With r2SCAN, we obtain for Hf substituting for Ti (14-fold site) in Ti2Fe4AlGa (Pmma) (25% Hf) (remark: doubtful: the cells may be in different spin or electronic states, so their differences needn't come from the stated change) a unit-cell parameter a of 4.410 Å, a b-axis lattice constant of 5.561 Å, a length of lattice vector c of 8.835 Å, a mean distance between the dopant and its 14 nearest neighbours of 2.833 Å and a volumetric strain based on volume per atom of 7.758 %.
Calculations on the (100) surface plane of tetragonal ordered ZnS0.4Te0.6 (I-4m2, No. 119) (slab thickness = 8.2 Å) with HSE06 yield a ⟨d_NN⟩ of 2.455 Å, a geometric slab thickness excluding atomic radii of 7.419 Å and a minimum interatomic distance of 2.289 Å.